- W(CO)6 adsorbed at the bare (-111) face of monoclinic HfO2, adsorbed without dissociation, 0.76/nm²: r2SCAN+rVV10 net QTAIM charge of the adsorbate -0.20 e, adsorption-induced change in vacuum level, ΔE_vac 0.35 eV
- zinc-blende AlAs [F-43m], Sn on Al's site, charge +1, no free-carrier scattering, 1e20 defects/cm³: HSE06 (partly with r2SCAN force constants) + T-matrix and Boltzmann transport (remark: the same calculation in r2SCAN missed its lab check on dopants that give free carriers) average phonon-defect relaxation rate 1/τ at 0.5 THz, mass mismatch only 0.025 ns⁻¹, average phonon-defect relaxation rate 1/τ at 1 THz, mass mismatch only 0.54 ns⁻¹, average phonon-defect relaxation rate 1/τ at 1.5 THz, mass mismatch only 5.2 ns⁻¹, average phonon-defect relaxation rate 1/τ at 2 THz, mass mismatch only 53 ns⁻¹, average phonon-defect relaxation rate 1/τ at 3 THz, mass mismatch only 43 ns⁻¹, average phonon-defect relaxation rate 1/τ at 4 THz, mass mismatch only 30 ns⁻¹
- gaseous TaF2(OH)3: PBE0-D3(BJ) electric dipole moment 3.10 D, highest occupied molecular orbital eigenvalue, ε_HOMO -9.89 eV, calculated HOMO/LUMO gap, ΔEH-L 8.34 eV, E_ZPE 115.4 kJ mol⁻¹, entropy at 298 K and standard pressure 380 J/(mol K), harmonic frequency of the mode with the highest IR intensity 3931 cm^-1
- the gas-phase ion-pair formation e⁻ + TaO2Br → TaOBr⁺ + O⁻ + e⁻: B2GP-PLYP-D3(BJ)//ωB97X-D3(BJ) (remark: not checked against measurements) thermochemical threshold at 0 K 13.46 eV
- Si–Ge oxidation by H2O2(aq) in SiGe modeled as the SiH(GeH3)(SiH3)-GeH3 cluster, multistep oxidation in 1 M etchant with 3 extra explicit solvent waters: ωB97M-V/SMD//B3LYP-D4 (remark: this method missed its lab check; in ωB97M-V/SMD it lies below a neighboring minimum, so is no barrier from that side) relative Gibbs free energy of TS1 (Si-O bond forming and 2 H transfers, 25 °C, separated reactants set to zero) 106.2 kJ mol⁻¹
- a rearranged form of amorphous InGaZnO4 with OH, after adsorbing 1.7 HCl per nm², 1.16 nm² cell: r2SCAN+rVV10 (remark: a rebuilt layer, which a real surface needn't reach; from a provisional projection; one patch of a glass that a learned potential made) mean Cl-Ga ICOHP for added Cl bonded to 1 Ga -6.67 eV, mean chlorine–gallium bond order (ICOBI) for added chlorine bound to 1 Ga 0.83
- reaction [Bi(H2O)8]³⁺ + C2H3N3 ⇌ [Bi(C2H3N3)(H2O)7]³⁺ + H2O in aqueous solution, ligand, in any protonation state: 1,2,4-triazole: r2SCAN-D4/SMD//B3LYP-D4 with no outer waters (remark: the same calculation in ωB97M-V/SMD missed its lab check; the method's mean absolute error on like measurements is 8.8 log units) binding constant expressed as log10 K at 25 °C -0.4
- α-quartz silicon(IV) oxide, Ge at the Si position next to the O self-interstitial (Ge(Si)–O(i)), charge +2, spin 1, about C1 symmetry, nucleus: O with 1 O at 1.22 Å and 1 Si at 1.93 Å, 1.22 Å from the atom with the most spin: hybrid DFT (HSE06) isotropic ¹⁷O HFCC -41.9 MHz, anisotropic part b of the ¹⁷O hyperfine interaction (A∥ = a_iso + 2b) 33.9 MHz, ¹⁷O quadrupole coupling constant -9.93 MHz, EFG asymmetry (Vxx − Vyy)/Vzz 0.23, N↑ − N↓ in the atom's Voronoi cell 0.720 electrons, atomic s spin population ρs (PAW sphere) 0.013 electrons